Compound	Space group	System	Theory	Remark	Result	measured
rhombohedral LaAlO$_{3}$	R$\bar{3}$c, no. 167	Sr–Sr defect pair ($\mathrm{Sr_{La}}$–$\mathrm{Sr_{La}}$)	HSE06	the host may rearrange around Sr_La–Sr_La(+2); shallow levels aren't counted	highest thermodynamically stable charge state 2 e	-
Al2 Se3 Te1 Zn1	P1, no. 1	-	r²SCAN+rVV10	-	Te rms displacement from equilibrium along a, ⟨u_a²⟩^(1/2), at 298 K 0.099 Å; r.m.s. amplitude of vibration of tellurium parallel to the b axis at 298 K 0.100 Å; 298 K rms displacement ⟨u_c²⟩^(1/2) of tellurium atoms 0.105 Å; Se rms displacement from equilibrium along a, ⟨u_a²⟩^(1/2), at 298 K 0.102 Å; r.m.s. amplitude of vibration of selenium parallel to the b axis at 298 K 0.102 Å; 298 K rms displacement ⟨u_c²⟩^(1/2) of selenium atoms 0.096 Å	-
Ba1 Mg2 Pb2	P4/nmm, no. 129	n-type carriers	HSE06 + SOC	-	S (900 K, doping 1e+21 cm⁻³) -18 μV/K	-
Au2 Ba1 O2	I4$_{1}$/amd, no. 141	-	r²SCAN	-	electric field gradient V$_{zz}$ at Au -39.1 ×10²¹ V/m²; (V$_{xx}$ − V$_{yy}$)/V$_{zz}$ at the Au site 0.84	-
Ir1 Rh6 V1	P4/mmm, no. 123	-	r²SCAN	-	electric field gradient V$_{zz}$ at Ir 4.42 ×10²¹ V/m²; (V$_{xx}$ − V$_{yy}$)/V$_{zz}$ at the Ir site 0.00	-
Ga1 La2 N3	C2/c, no. 15	holes	HSE06 + SOC	-	maximum S²σ/τ at 300 K for abs(S) ≥ 100 μV/K 12 ×10¹⁰ W/(m K² s)	-
Fe1 Ir2 Ta1	P4/mmm, no. 123	Ir-193 Mossbauer data	r²SCAN	-	quadrupolar splitting for Ir 2.20 mm/s; electric field gradient V$_{zz}$ at Ir 14.1 ×10²¹ V/m²; (V$_{xx}$ − V$_{yy}$)/V$_{zz}$ at the Ir site 0.29	-
Co1 Pd3	Imm2, no. 44	-	r²SCAN + SOC	-	magneto-crystalline anisotropy energy density K$_{MCA}$ 0.48 MJ/m³; magnetic anisotropy energy (MAE) 0.17 meV per magnetic atom; magnetic anisotropy field H$_{K}$ 1.9 T; magnetic hardness parameter √(K/(μ₀M_s²)) 1.23; theoretical limit of the magnetic energy product (BH)_max 79 kJ/m³	Co0.25Pd0.75 (alloy, Fm-3m): magnetic anisotropy constant 0.07 MJ/m³ (perpendicular film anisotropy Ku = MsHk/2, 50 nm sputtered film on MgO seed, nominal composition, approximate)
Ge1 In7 Ir1 O8	F$\bar{4}$3m, no. 216	Cl substitutional on O, site 16e at 0.88 0.88 0.88, in the growth that favours it most	r²SCAN with HSE06 band edges	further charges may be stable	defect formation enthalpy with the Fermi energy at midgap 0.27 eV	-
Mn1 P1 S1	Pmn2$_{1}$, no. 31	-	r²SCAN + SOC	-	magneto-crystalline anisotropy energy density K$_{MCA}$ 0.28 MJ/m³; magnetic anisotropy energy (MAE) 0.091 meV per magnetic atom	-
La1 Nb1 O6 Te1	P$\bar{1}$, no. 2	holes	r²SCAN + SOC	The holes are so heavy that they may hop rather than move in bands, which the calculation assumes	peak relaxation-time-normalized power factor at 300 K 6.6 ×10¹⁰ W/(m K² s); peak relaxation-time-normalized power factor at 600 K 5.5 ×10¹⁰ W/(m K² s); peak relaxation-time-normalized power factor at 900 K 5.7 ×10¹⁰ W/(m K² s)	-
Cu3 Pt2 Y1	Imm2, no. 44	-	r²SCAN	-	electric field gradient V$_{zz}$ at Pt -33.3 ×10²¹ V/m²; (V$_{xx}$ − V$_{yy}$)/V$_{zz}$ at the Pt site 0.14	-
C	Fd-3m	P on C's site next to P on C's site	HSE06	-	total magnetisation (charge state +1) 1 Bohr magnetons	-
Ni2 Zn1	C2/m, no. 12	-	r²SCAN + SOC	-	magneto-crystalline anisotropy energy density K$_{MCA}$ 0.10 MJ/m³; magnetic anisotropy energy (MAE) 0.021 meV per magnetic atom; magnetic anisotropy field H$_{K}$ 1.2 T; magnetic hardness parameter √(K/(μ₀M_s²)) 1.69; theoretical limit of the magnetic energy product (BH)_max 9 kJ/m³	-
Ga2 Ge1 Te1	I$\bar{4}$2d, no. 122	F substitutional on Te	HSE06	-	E(+1/-1) - E$_{VBM}$ 0.62 eV; E$_{CBM}$ - E(+1/-1) 0.51 eV	-
Cd1 P1 Sb1	C2, no. 5	-	r²SCAN+rVV10	-	root-mean-square displacement of Cd along one axis at 298 K 0.133 Å; root-mean-square displacement of Sb along one axis at 298 K 0.102 Å; root-mean-square displacement of P along one axis at 298 K 0.101 Å	-